First-principles data

triclinic NbTe2Br2 (P-1), (001) plane strained biaxially by +4.5% by rVV10 → total energy per atom referenced to zero strain 29.24 meV/atom, average of the two in-plane principal stresses (tension taken as positive) 3.200 GPa
Be4TeO3 (P-43m) by r²SCAN → density 4.210 g/cm3, average nearest-neighbour interatomic distance 1.863 Å, lattice constant a 4.371 Å, avg. distance from Te to its 4 NNs 2.169 Å, avg. distance from O to its 4 NNs 1.819 Å
NaIn2GaBr4 (P2/m) by MACE-MPA-0 (machine-learned potential) → Hill shear modulus 7.12 GPa, Hill Young's modulus EH 18.86 GPa, Voigt-Reuss-Hill Poisson ratio ν_VRH 0.324, aggregate compressional wave velocity VP 2.648 km/s, shear sound speed (polycrystalline) 1.351 km/s, Debye temperature from elastic constants 138.9 K
w-BN (P63mc), +3.38% shear strain between [1-100] and [11-20] by LDA → total energy per atom referenced to zero strain 8.631 meV/atom, τ_shear 14.16 GPa
rhombohedral InSbNAs (R3m) by LDA → density of states within about 0.2 eV of the Fermi energy 0.333 states/eV per atom
orthorhombic Sn2Ga2Mg4CaSr (Amm2) by PET-MAD-S 1.6 (machine-learned potential) → cell volume per atom 25 Å3/atom
WTlOBr4 (C2/m), +1.6% biaxial strain in the (100) plane, other dimensions held by HSE → density of states within about 0.2 eV of the Fermi energy 0.513 states/eV per atom
trigonal HgRbCsF6 (P3m1) by GGA-PBEsol (remark: without LO-TO splitting) → highest phonon wavenumber at q = 0 (without LO–TO splitting) 441 1/cm
Th4N4Cl3F (Cm) by GGA-PBEsol → hole effective mass mh* harmonically averaged over directions 1.084 mₑ, Hill shear modulus 14.48 GPa, Hill Young's modulus EH 36.67 GPa, maximum zone-centre vibrational frequency of the computational cell 607.5 1/cm, Voigt-Reuss-Hill Poisson ratio ν_VRH 0.266, aggregate compressional wave velocity VP 2.557 km/s
monoclinic Cd2SnTl2Te4 (C2/m), using the Tl2SnZn2Te4 cell parameters by PET-OMAD-S (machine-learned potential) (remark: without LO-TO splitting) → highest phonon wavenumber at q = 0 (without LO–TO splitting) 161 1/cm
Mg5HgO6 (C2/m) by HSE → cell volume per atom 10 Å3/atom
anti-NiAs-type NbN, (11-20) plane strained biaxially by -0.5% by LDA → density of states within about 0.2 eV of the Fermi energy 0.199 states/eV per atom, average band velocity magnitude at EF 5.018 10⁵ m/s, total energy per atom referenced to zero strain 1.330 meV/atom, average of the two in-plane principal stresses (tension taken as positive) -3.697 GPa